crystal & symmetry & case & method & result \\
\hline
LaBiAl2O6 & Imm2 & - & DFT-r2SCAN & lowest optical phonon frequency at Γ (imaginary shown as negative) 48.56 cm⁻¹ \\
ZrTiPtS6 & P3m1 & - & r²SCAN+D3(BJ) & lowest optical phonon frequency at Γ (imaginary shown as negative) 27.53 cm⁻¹ \\
high-pressure orthorhombic FeP$_4$ & - & - & DFT-r2SCAN & lowest optical phonon frequency at Γ (imaginary shown as negative) 175.9 cm⁻¹ \\
wurtzite BP & P6$_3$mc, no. 186 & +0.75% (11$\bar{2}$0) biaxial strain & DFT-PBEsol & lowest optical phonon frequency at Γ (imaginary shown as negative) 211.2 cm⁻¹ \\
AuAl & P-6m2 & - & PET-OMAD-S (machine-learned potential) & lowest optical phonon frequency at Γ (imaginary shown as negative) 194.1 cm⁻¹ \\
In$_2$AsN & P4/mmm, no. 123 & P = 6 GPa & DFT-r2SCAN & lowest optical phonon frequency at Γ (imaginary shown as negative) -162.2 cm⁻¹ \\
CoSi & Immm, no. 71 & +3.38% shear, axes [010] and [001] & GFN1-xTB (tight binding) & lowest optical phonon frequency at Γ (imaginary shown as negative) 137.6 cm⁻¹ \\
PdAlO$_2$ & R$\bar{3}$m, no. 166 & - & DFT-HSE06 & lowest optical phonon frequency at Γ (imaginary shown as negative) 184.9 cm⁻¹ \\
Cd$_4$STe$_3$ & Pmm2, no. 25 & - & PET-MAD-S 1.6 (machine-learned potential) & lowest optical phonon frequency at Γ (imaginary shown as negative) 29.62 cm⁻¹; mean κ$_{lat}$ (T = 300 K) 3.852 W/(m K); average κ$_L$ at 300 K (isotopically pure) 3.898 W/(m K) \\
ScAgPb & F$\bar{4}$3m, no. 216 & - & PET-MAD-S 1.6 (machine-learned potential) & lowest optical phonon frequency at Γ (imaginary shown as negative) 132.8 cm⁻¹ \\
L12 Fe3Pt & Pm-3m & -1.5% biaxial strain in the (111) plane & DFT-r2SCAN & lowest optical phonon frequency at Γ (imaginary shown as negative) 120.5 cm⁻¹ \\
AgMgRhH$_6$ & F$\bar{4}$3m, no. 216 & using the NaMgRhH$_6$ cell parameters & DFT-PBEsol & lowest optical phonon frequency at Γ (imaginary shown as negative) -344.2 cm⁻¹; mean electronic dielectric constant ε$_∞$ 6.204; long-wavelength refractive index n$_∞$ averaged over polarisation directions 2.491; linear birefringence (e-ray index minus o-ray index) 0.000 \\